tetragonal Pb₄CdSe₅ (I4/mmm) was studied in PET-OMat-S (machine-learned potential), where its lowest optical phonon at the zone centre (negative if imaginary) equals -52.22 cm⁻¹. spinel ZnSc₂O₄ was studied in DFT-PBE, where its lowest optical phonon at the zone centre (negative if imaginary) equals 111.5 cm⁻¹, its mean electronic relative permittivity equals 4.500, its long-wavelength refractive index (mean over directions) equals 2.121 and its birefringence (extraordinary less ordinary index) equals 0.000.